Simulation summary

beryllium zinc cadmium sulfide (Be2ZnCdS4) in #7 / SCAN (remark: doubtful: it includes the strain energy of another functional's geometry) / ΔE_f -1.0 eV per atom
Y-Hf-Ir compound YHfIr2 in #123 / SevenNet-l3i5 (machine-learned potential) / ΔE_f -0.9 eV per atom
Sr-Au-Zn-Sn compound SrAu2ZnSn in #119 / PET-MAD-S 1.6 (machine-learned potential) / ΔE_f -0.6 eV per atom
sodium lithium arsenide (NaLi2As) in #225 / PET-OMat-S (machine-learned potential) / ΔE_f -0.6 eV per atom
scandium indium oxide (ScInO) in #166 / SevenNet-0 (machine-learned potential) (remark: doubtful: it relaxed to a cell whose proportions differ from the given one's by over 8%) / ΔE_f -2.0 eV per atom
C5Ge2Si3 in #160 / r2SCAN meta-GGA / ΔE_f 0.6 eV per atom
Pb2Si3Ge5 in #160 / DFT-LDA (remark: doubtful: it includes the strain energy of another functional's geometry) / ΔE_f 0.2 eV per atom
Cu-Au-Sn compound CuAuSn in #216 / DFT-LDA / ΔE_f -0.1 eV per atom
V2TeSe3 in #164 / rVV10 / ΔE_f -0.5 eV per atom
Mg3CdHg2Se2Te4 in P1 / DFT (PBEsol) (remark: doubtful: it relaxed to a cell whose proportions differ from the given one's by over 8%) / ΔE_f -0.6 eV per atom
Cr-Cu compound CrCu5 in #65 / WC (remark: doubtful: it includes the strain energy of another functional's geometry) / ΔE_f 0.1 eV per atom
scandium indium nitride (Sc4InN5) in #71 / r2SCAN meta-GGA / ΔE_f -1.7 eV per atom
titanium tungsten nitride (Ti2W3N5) in #187 / MS-PBEl (remark: doubtful: it includes the strain energy of another functional's geometry) / ΔE_f -0.7 eV per atom
Zn4SSe2Te in #25 / DFT (PBEsol) / ΔE_f -0.6 eV per atom
francium cesium platinum hydride (FrCsPtH2) in #63 / PET-MAD-S 1.6 (machine-learned potential) (remark: doubtful: it relaxed to a cell whose proportions differ from the given one's by over 8%) / ΔE_f -0.4 eV per atom
VHfS3Se in #156 / HSE06 hybrid DFT (remark: doubtful: it includes the strain energy of another functional's geometry) / ΔE_f -1.3 eV per atom
Cs2ThCl4IBr in #8 / MS0 / ΔE_f -2.2 eV per atom
Ti-Ru-Ni-Al compound Ti2RuNiAl2 in #187 / LAK (remark: doubtful: it includes the strain energy of another functional's geometry) / ΔE_f -0.5 eV per atom
BaAsO3 in #225 / r2SCAN meta-GGA / ΔE_f -2.0 eV per atom
In3Ga3SeS2Te3 in #1 / r2SCAN+D3(BJ) / ΔE_f -0.5 eV per atom
Al2Sn2Si2O11 in #2 / HSE06+D3(BJ) / ΔE_f -2.4 eV per atom
Cu2CdSiSe4 in #121 / optB88-vdW / ΔE_f -0.4 eV per atom
Li-Pb-Bi compound LiPbBi in #129 / mBEEF / ΔE_f -0.3 eV per atom
tetragonal LaVO4 / DFT-LDA / ΔE_f -3.3 eV per atom